First-principles data

Cs2BeS2 (P21/c, #14) / r2SCAN+rVV10 / mean atomic volume 32.0 Å3/atom